First-principles data

PBEsol in Quantum ESPRESSO on r²SCAN+rVV10 geometries run on a shorted capacitor of polar (Pca21) HfO2 (001) between Ni-ended NiSi2(001) electrodes, 8 cation planes thick, fluorite-type NiSi2 strained to fit the film, abrupt single-domain model, polarization counted from cubic fluorite (remark: not checked against measurements; the electrode is strained by up to 6.7%) finished: out-of-plane electric field in the film (negative if it opposes the polarization) = 0.9 MV/cm
LAK on r²SCAN geometries run on amorphous indium gallium zinc oxide with an atomic ratio of In:Ga:Zn = 2:2:1, O atom (bonded to 1 In, 1 Ga and 2 Zn; 2.63 Å from the defect) at interstitial H (charge -1; as H on metal; nearest metals In at 1.9 Å, In at 2.0 Å, In at 2.2 Å, Zn at 2.9 Å and Ga at 3.2 Å) (remark: such values missed their lab check; a learned potential made the glass; usually not the lowest form at this charge) finished: quadrupole coupling C_Q of ¹⁷O = -2.78 MHz
r²SCAN+rVV10 run on wurtzite GaN with Hf on 6.25% of the cation sites and compensating vacancies on 2.08% of the cation sites, stress-free, one quasi-random Ga44Hf3N48 cell, uniform polarization reversal through the layered hexagonal structure (remark: not checked against measurements) finished: switching barrier = 381.3 meV per formula unit, energy of the reversed state relative to the start, with the dopants left in place = 2.1 meV per formula unit, spontaneous polarization (half the charge switched along c) = 128.2 μC/cm²
DFT (r2SCAN) run on polar orthorhombic (Pca21) HfO2 with uncompensated vacancies on 3.12% of the O sites, (001) film at 0% biaxial strain, Hf32O62 cell, uniform polarization reversal with the polar and spacer layers swapping roles (remark: not checked against measurements) finished: energy of the reversed state relative to the start, with the dopants left in place = 14.8 meV per formula unit, spontaneous polarization (half the charge switched along c) = 52.5 μC/cm²
r²SCAN+rVV10//rev-vdW-DF2 run on Al(CH3)Br adsorbed on the (110) facet of Al3Ti with Al as the terminating layer (remark: the same calculation in rev-vdW-DF2 missed its lab check) finished: formation energy (against Al(s), HBr(g), CH4(g) and H2(g)) = -1.78 eV
r²SCAN+rVV10 run on monoclinic (P21/c) Hf0.5Zr0.5O2 with Gd on 6.25% of the cation sites and compensating vacancies on 1.56% of the O sites, clamped to the polar phase's (111) plane at +2% biaxial strain, in its own lowest orientation, one quasi-random Hf15Zr15Gd2O63 cell finished: effective coordination number of Gd = 6.7, mean bond length of Gd = 2.292 Å, effective coordination number of Hf = 6.6, mean bond length of Hf = 2.121 Å, effective coordination number of Zr = 6.6, mean bond length of Zr = 2.136 Å
r²SCAN+rVV10 run on bare (100) face of TiN, RuO4 adsorbed on a full inhibitor layer of trichloro(propyl)silane (bound by Si(nPr)Cl3 → SiC3H7Cl2* + Cl*; 1.7 per nm²), cell footprint 1.78 nm² (remark: its electronic state is in doubt) finished: shortest distance from the molecule's O to the surface's Ti = 1.73 Å, height of the precursor's Ru above the undisturbed layer's top heavy atom = -2.1 Å, net Bader charge of the adsorbed molecule = -1.63 e
r²SCAN+rVV10 run on gadolinium-doped tetragonal ZrO2 (space group P42/nmc) with Gd on 6.25% of its cation sites and compensating vacancies on 1.56% of its O sites, Zr30Gd2O63 SQS supercell, one configuration, matched to the polar phase's (001) plane at +3% biaxial strain, own lowest-energy orientation (remark: not checked against measurements; the tetragonal cell is distorted, and is tetragonal only on average) finished: shortest edge of the pseudocubic cell = 5.084 Å, middle edge of the pseudocubic cell = 5.240 Å, longest edge of the pseudocubic cell = 5.435 Å